Simulation summary

crystal; space group; functional; remark; γ_surf [J m⁻²]
TiPtAl(11-24) surface; P63/mmc; PBEsol; -; 1.9
CoNiGa2(111) surface; Fm-3m; r2SCAN; -; 1.7
ZnAlSbTe(100) surface; Pmm2; r2SCAN; -; 0.4
ScCu(211) surface; Pnma; r2SCAN; perhaps lowered by a distortion; 1.4